Simulation summary

Task: estimate the EAM (force field) result for cubic nickel (space group Fm-3m, #225) (+1.6% isotropic strain within the (111) plane).
Answer: E_strain 6.278 meV per atom and average in-plane stress (tensile positive) 5.495 GPa

Task: estimate the MACE-MPA-0 (machine-learned potential) result for monoclinic SnGe2N4 (space group P2_1/m, #11) (-1.5% isotropic strain within the (100) plane).
Answer: E_strain 5.006 meV per atom and average in-plane stress (tensile positive) -3.808 GPa